Task: estimate the r2SCAN+rVV10 result for Cs2TlSbCl6 (space group Fm-3m).
Answer: atomic volume 35 Å³/atom

Q: What does r2SCAN+rVV10 give for CaBrCl (space group P3m1)?
A: The atomic volume is 30 Å³/atom.

Task: estimate the r2SCAN result for Rh5Ga4Ge (space group P4/mmm).
Answer: atomic volume 14 Å³/atom

Task: estimate the r2SCAN result for SbP3O9 (space group C222_1).
Answer: atomic volume 13 Å³/atom